Calculated properties

According to PET-OMAD-S (machine-learned potential), Zn substituting for In (site 1 of 2) in Pd12In3Sn [P4/mmm] (1 in 6) has a ΔE_sub of 0.71 eV. At the rev-vdW-DF2 level, Si_Ge in hexagonal La₁₀Ge₃As₃ [No. 189] (1 out of 6) (remark: doubtful: it includes the strain energy of another functional's geometry) shows a ΔE_sub of 0.37 eV. According to r²SCAN, Fe_Mo in tetragonal TaMoN [No. 129] (1 out of 8) (remark: doubtful) has a ΔE_sub of 0.77 eV. At the mBEEF level, As_Te in orthorhombic ordered Cd₀.₇₅Hg₀.₂₅Se₀.₅Te₀.₅ [No. 35] (1 out of 8) (remark: doubtful: it includes the strain energy of another functional's geometry) shows a ΔE_sub of 1.45 eV.